Simulation summary

ωB97M-V//r2SCAN+rVV10 predicts that the reaction H2(g) + CH3* → H* + CH4(g) (exchange with a surface group; the molecule's H atom bonds to the surface group's C atom, and the rest of the molecule stays on the surface) at a surface Ga atom on otherwise clean GaAs(111)A-2×2 (a neighbouring As bears H, 1.66 nm² cell) (remark: not checked against measurements) has an activation barrier relative to the adsorbed state of 1.75 eV, a transition state energy with respect to the isolated reactants of 1.66 eV, an E<sub>b</sub>,rev referenced to the adsorbed products of 2.18 eV and an overall kinetic barrier for reaction and desorption (largest cumulative climb between any state and a later one) of 1.75 eV.
LAK on r2SCAN geometries predicts that an O atom (bonded to 2 In and 1 Ga; 3.36 Å from the defect) at an O vacancy (charge 0; the missing O was bonded to 3 In and 1 Ga; nearest metals In at 1.6 Å, In at 2.0 Å, Ga at 2.4 Å, In at 2.4 Å and In at 3.7 Å) in amorphous oxide of In and Ga in the atomic ratio 1:1 (remark: such values missed their lab check; a learned potential made the glass) has a ¹⁷O quadrupolar coupling constant C_Q of 4.52 MHz.
ωB97M-V/SMD//B3LYP-D4 gives the first transition state in the aqueous oxidation of the Si-Si bond of SiF3-SiH3 (a cluster model of silicon) by peracetic acid with HF (3 further explicit waters, etchant at 1 mol/L, its parts already together, multistep oxidation; at this point: Si-O forms and 3 H transfers) a Wiberg bond order (WBO) of the silicon–silicon bond to the leaving group of 0.92, a net atomic charge of the silicon centre from intrinsic atomic orbitals of 1.64 e, a q<sub>IAO</sub>(leaving Si) of 0.33 e and a Wiberg index for the partially formed Si-O bond of 0.27.
r2SCAN+rVV10 gives a gain peak (mostly the antisymmetric C-H stretch of CH3 bonded to N; the 2nd highest in wavenumber of 3 such) in the infrared difference spectrum (after less before, reacting groups only, field normal to the surface, 20 cm-1 line width) of the step O-H* + Hf(NMe2)4 → O-Hf(NMe2)3* + HNMe2 on fully OH-covered Si-face 4H-SiC(0001) surface (one OH on each surface Si) (1.0 nm² surface cell) (remark: not checked against measurements; an idealized termination; the product may have lower forms) an increase in infrared intensity per cell (equivalent single line of the same height) of 11 km/mol.
r2SCAN+rVV10 on rescaled rev-vdW-DF2 geometries predicts that substitutional Nb on the Rh site 0.5 Å below the Si-terminated (011) surface of MnP-type RhSi (shortest axis b, longest axis c) (remark: the same calculation in rev-vdW-DF2 missed its lab check on pure metals) has a substitution energy E<sub>sub</sub> (Nb on the Rh site, elemental solid reference states) of 1.82 eV and an E<sub>segr</sub> from a like site at 3.3 Å depth to this site (negative if exothermic) of 0.05 eV.
RPBE-D3//r2SCAN+rVV10 gives NO on the α-cristobalite SiO<sub>2</sub>(101) facet with 4.9 Si–CH<sub>3</sub> moieties per nm² (molecularly adsorbed at 0.61 per nm²) (remark: not checked against measurements; at best metastable, as a reacted form is lower in r2SCAN+rVV10) an adsorbate binding energy E<sub>b</sub> (more negative = stronger binding) of -0.15 eV.
ωB97X-D3(BJ) predicts that the pre-reaction complex of the gas-phase protolysis Ta(OH)F<sub>4</sub> + H<sub>2</sub>O → Ta(OH)<sub>2</sub>F<sub>3</sub> + HF (in the singlet electronic state) has an entropy difference ΔS vs. free reactants (298 K, 1 bar) of -138.2 J/(mol K) and a net Hirshfeld charge on the first reactant moiety of -0.26 e.
HSE gives Zr on Ga's site next to interstitial O in beta-Ga2O3 [C2/m] (in its lowest form at each charge) (remark: the pair may not be bound; not checked against measurements) a relaxation volume in charge state +2 with the Fermi level at the valence band maximum of 16.0 Å3 and a relaxation volume for q = +2, E<sub>F</sub> at the CBM of 30.9 Å3.
rev-vdW-DF2 gives RhO(CH2CHCH2) adsorbed on Rh(100) a shortest bond from adsorbate Rh to surface Rh of 2.56 Å, a shortest C–Rh bond length between adsorbate and surface of 2.13 Å, a shortest O–Rh bond length between adsorbate and surface of 1.98 Å, a d<sub>max</sub>(C-C) within the adsorbate of 1.48 Å, a Rh–C bond length in the adsorbate of 2.32 Å and a Rh–H bond length in the adsorbate of 1.80 Å.
LAK on r2SCAN geometries gives an O atom (bonded to 4 Zn; 3.09 Å from the defect) at interstitial H (charge -1; as a hydroxyl; nearest metals Zn at 2.4 Å, Zn at 2.6 Å, Zn at 2.7 Å, Zn at 2.7 Å and Zn at 2.7 Å) in amorphous Ga-Zn oxide (Ga:Zn = 1:5) (remark: such values missed their lab check; a learned potential made the glass; metals trap two of the electrons, and in HSE06 such forms are almost never as stable as charge +1; includes a lasting rearrangement of the glass) a ¹⁷O quadrupolar coupling constant C_Q of -2.34 MHz.
LAK on r2SCAN geometries gives an O atom (bonded to 3 In; 2.68 Å from the defect) at interstitial H (charge -1; as a hydroxyl; nearest metals In at 2.5 Å, In at 2.6 Å, In at 2.6 Å, In at 2.8 Å and In at 2.9 Å) in amorphous oxide of In and Zn in the atomic ratio 5:1 (remark: such values missed their lab check; a learned potential made the glass; it may ionize in a larger cell; metals trap two of the electrons, and in HSE06 such forms are almost never as stable as charge +1) a ¹⁷O quadrupolar coupling constant C_Q of 4.95 MHz.
r2SCAN on HSE06 geometries gives Si on Hf's site next to Ti on Hf's site in HfSiO4 [I41/amd] (charge +1, spin 1/2, about C1 symmetry, nucleus: O with 1 Si at 1.56 Å and 1 Hf at 2.01 Å, 2.63 Å from the atom with the most spin) (remark: in a test radical the isotropic part was over 25% off the all-electron value) an isotropic ¹⁷O HFCC of -9.47 MHz and an axial component of the ¹⁷O hyperfine tensor, (A∥ − A<sub>iso</sub>)/2 of -12.7 MHz.
HSE predicts that a pair made of Ge incorporated on the Si sublattice and Hf incorporated on the Si sublattice in β-Si<sub>3</sub>N<sub>4</sub> (charge -1, spin 1/2, about C1 symmetry, nucleus: Si with 4 N at 1.65 to 1.74 Å, 3.09 Å from the atom with the most spin) (remark: this charge is never the stable one; the isotropic part lacks core polarization) has an eigenvalue of A(²⁹Si) closest to zero of -53.3 MHz, a ²⁹Si principal hyperfine coupling constant (intermediate in magnitude) of -53.5 MHz and a silicon-29 hyperfine interaction along the principal axis of strongest coupling of -62.2 MHz.
rev-vdW-DF2//r2SCAN+rVV10 predicts that bare 2×2-reconstructed Si(111) containing adatoms and rest atoms, following fluorine adsorption to 10.4 × 10¹⁴ cm⁻² (1.53 nm² supercell) (remark: a rebuilt layer, which a real surface needn't reach; r2SCAN+rVV10 missed its lab check on level shifts) has a shift of the vacuum level from the unmodified surface, relative to the potential deep in the slab of 1.54 eV.
HSE06 on r2SCAN geometries gives a Ga atom (bonded to 4 O; 3.37 Å from the defect) at an O vacancy (charge +2; the missing O was bonded to 2 Ga and 1 Zn; nearest metals Ga at 1.9 Å, Zn at 2.1 Å, Ga at 2.6 Å, Ga at 3.4 Å and Ga at 3.4 Å) in non-crystalline In–Ga–Zn oxide with [In]:[Ga]:[Zn] = 1:4:1 (remark: such values missed their lab check; a learned potential made the glass; includes a lasting rearrangement of the glass; the sign means little, as η is near 1) a gallium-71 quadrupolar coupling C_Q of 10.5 MHz.
rev-vdW-DF2 + harmonic transition-state theory predicts that near-surface diffusion of O deeper into Si/Ti-terminated TiSi(210) (axes b < c < a, the most weakly bound atom of an adsorbed layer of 10.3 O atoms/nm² (10 per cell), with the others left on the surface, from its most stable site up to 2.15 Å deep to that 2.15 to 4.3 Å deep) (remark: not checked against measurements) has a log10 k (k in s⁻¹) at 200 °C of -16.8, a log10 k (k in s⁻¹) at 300 °C of -11.6 and a log10 k (k in s⁻¹) at 400 °C of -8.0.